First-principles data

MnFeRuSb (space group F-43m) was studied in r2SCAN meta-GGA, where its net magnetic moment μ equals 0.00 μB/atom.